We ran HSE06 ΔSCF on r²SCAN+rVV10 geometries on a surface Si atom (bonded to 3 Si, and to N of the adsorbate; 0.3 Å below the adsorbate-free surface's top heavy atom) beside reacted SiH(NMe2)3 (split into C4H13N2Si (on Si) and C2H6N (on Si)) on Si(100)-p(2×2) (clean, buckled dimers) (coverage 0.85 per nm²) (remark: its lab check passed, but had no case like this; other products may be lower) and found that its core-level Si 2p3/2 binding energy (from the vacuum level of the adsorbate-free surface, calibrated to one measured line) is 104.84 eV and its core-level Si 2p3/2 binding-energy shift (relative to the substrate's own line) is 0.55 eV. When a surface Si atom (bonded to 3 O, and to Cl of the adsorbate; 0.9 Å below the adsorbate-free surface's top heavy atom) beside reacted TaCl5 (inserted into a surface Si-O bond) on dehydrated amorphous SiO<sub>2</sub> surface exposing strained silicon atoms and bearing 1.4 free OH groups per square nanometer (coverage 0.69 per nm²) is calculated with r²SCAN ΔSCF on r²SCAN+rVV10 geometries (remark: its lab check passed, but had no case like this; one small patch, and a learned potential made the glass; the surface is metastable, as it has a lower form; other products may be lower), the core-level Si 2p3/2 binding energy (from the vacuum level of the adsorbate-free surface, calibrated to one measured line) is 109.27 eV, the core-level Si 2p3/2 binding-energy shift (relative to the substrate's own line) is 0.46 eV, the initial-state part of the Si 2p3/2 shift (relative to the substrate's own line) is 0.71 eV and the final-state (screening) part of the Si 2p3/2 shift (relative to the substrate's own line) is -0.25 eV.